Calculations on the H_i-Sr_Zr associate in monoclinic ZrO2 (net charge -1 e) with DFT (r2SCAN) (remark: such values missed their lab check) yield an initial-state O 1s binding-energy shift from the perfect crystal (one atom 3.2 Å from the defect's centre) of -0.42 eV, an initial-state O 1s binding-energy shift from the perfect crystal (one atom 3.5 Å from the defect's centre, the lower in value of 2 sorts there) of -0.60 eV, an initial-state O 1s binding-energy shift from the perfect crystal (one atom 3.5 Å from the defect's centre, the higher in value of 2 sorts there) of -0.12 eV, an initial-state O 1s binding-energy shift from the perfect crystal (one atom 3.7 Å from the defect's centre) of -0.14 eV and an initial-state O 1s binding-energy shift from the perfect crystal (one atom 3.9 Å from the defect's centre) of -0.56 eV.